r²SCAN+rVV10 run on Cs7BaSiAs7S16 (P1) finished: bulk modulus B0 = 18 GPa
r²SCAN run on Ti5GeC2N2 (R-3m) finished: calculated band gap = 0.00 eV
a search for surface states (r²SCAN) run on trigonal MgBaO₂ (P3₁21, No. 152) (remark: may differ on a face or cut of like energy) finished: calculated portion of the bandgap spanned by surface states = 1.33 eV, calculated energy by which filled surface states extend into the bandgap = 0.39 eV, calculated energy depth to which empty surface states extend into the bandgap = 0.94 eV
r²SCAN run on BaLa3Sc2Mg2Ge4H3 (P4/nmm) finished: crystal density = 5.12 g/cc, E_coh = 3.96 eV/atom, DOS at the Fermi level = 0.159 per eV per atom
r²SCAN run on orthorhombic Pt₃Fe₁₃ (Amm2, No. 38) finished: heat of formation = -0.14 eV/atom
PBEsol run on LaZr4Ru3Sn (P4/nmm) finished: bulk modulus B0 = 113 GPa
vdW-DF-cx run on orthorhombic BiSbSe3 (Pnma) finished: calculated band gap = 0.69 eV
HSE06 run on orthorhombic GaNbSi (Cmcm, No. 63) finished: heat of formation = -0.53 eV/atom
r²SCAN run on tetragonal AlMg₈Si₇As₁₆ (P4̄, No. 81) finished: magnetic moment = 0.00 μB/atom
r²SCAN+rVV10 run on chalcopyrite AlCuS₂, (110) surface finished: ionization potential (IP) = 5.67 eV
DD-RSH-CAM run on α-AlNaO₂ (R3̄m, No. 166) finished: calculated band gap = 9.13 eV
r²SCAN+rVV10 run on monoclinic RhY₃C₄ (C2/m, No. 12), (111) surface finished: E_vac − EF = 3.25 eV
r²SCAN+rVV10 run on hexagonal OsCl₃ (P6₃/mcm, No. 193) (remark: the magnetic order is undecided) finished: magnetic moment = 0.05 μB/atom
derived from HSE06, and from the study of a defect (r²SCAN, against HSE06's band edges) run on orthorhombic Sc₂Mg₂O₅ (Cmcm, No. 63), Hᵢ defect finished: energy of formation of singly positively charged hydrogen with the Fermi energy at the hydrogen donor level = 2.43 eV
HSE06 run on monoclinic Ta₃Ca₂KO₁₀ (P2₁, No. 4) finished: calculated minimum vertical gap between the valence and conduction bands = 4.19 eV
r²SCAN run on NaY7Ag2Si6As4 (R3m), neutral Y vacancy, Y-rich finished: energy of formation = 4.62 eV